Calculated properties

| formula | theory | remark | thermochemical threshold Eth(0 K) [eV] |
|---|---|---|---|
| the gas-phase dissociative ionization e⁻ + MnOBr → MnBr⁺ + O + 2 e⁻ | r2SCAN-D4//ωB97X-D3(BJ) | not checked against measurements | 12.06 |